First-principles data

MoSi3C4 (space group P3m1) was studied in GFN1-xTB (tight binding), where its electronic DOS in a window of about ±0.2 eV centered on the Fermi energy equals 0.323 states/eV per atom.